Simulation summary

Task: estimate the RPBE result for substitutional Ti on the Ni sublattice at the NiAl(110)/bcc Ta(110) coincidence interface (area per solute 0.70 nm², surface cell ratio 2:3, relative rotation 0°, residual Ta strain 0.1% / 0.1%) (remark: not checked against measurements; an idealized interface, with no sites tried inside the Ta).
Answer: segregation energy at the most stable site, relative to a substitutional site in bulk NiAl (negative = favorable segregation) -0.82 eV